Computed values

CN3Nb4Ta4 (P3m1), neutral native N interstitial (N_i), calculated in a cell of 48 atoms | HISS | electronic DOS in a window of about ±0.4 eV centered on the Fermi energy 0.340 states/eV per atom
C4HfZr4 (I4/m), neutral vacant Zr site (Va_Zr), calculated in a cell of 36 atoms | DFT (PBEsol) | electronic DOS in a window of about ±0.4 eV centered on the Fermi energy 0.328 states/eV per atom